| crystal | space group | case | theory | remark | result |
|---|---|---|---|---|---|
| Ti3MoSi4 | Pmmm | - | LDA | - | calculated band gap 0.00 eV |
| PtCu6 | R-3m | (10-11) surface, 6.9 Å film | HSE06 | - | work function 4.27 eV |
| AsCu3S4 | No. 215 | point defect Sb_As, 1/4 substitution | PBEsol | - | density of states within about 0.4 eV of the Fermi level 0.384 states/eV per atom |
| Tl2RuCl2Br4 | C2/m | (001) surface, 17.5 Å film | r2SCAN | - | surface energy 0.09 J/m² |
| europium(II) hydride | No. 62 | (010) slab, thickness t = 7.3 Å | r2SCAN | - | net moment 2.33 μB per atom |
| BaO3 (barium oxide) | No. 41 | point defect P_O (5-fold site), dopant: P, 4.17% | RS-DDH | - | calculated widest gap near the Fermi level 3.427 eV; calculated gap between filled and empty levels 3.427 eV; net spin moment of the cell 1 μB; largest spin moment on one atom 0.116 μB |
| HfZrV2S8 (hafnium zirconium vanadium sulfide) | No. 12 | freestanding sheet, 1L nanosheet | LDA | - | density of states within about 0.2 eV of the Fermi level 0.612 states/eV per atom; spin polarisation near the Fermi level 86.24 %; largest spin moment on one atom 0.933 μB |
| Sc3TlB (scandium thallium boride) | No. 221 | point defect Tl_Sc^{0}, 35-atom supercell, referenced to the pure elements | r2SCAN+SOC | doubtful: it includes the strain energy of another functional's geometry | defect formation energy 1.14 eV |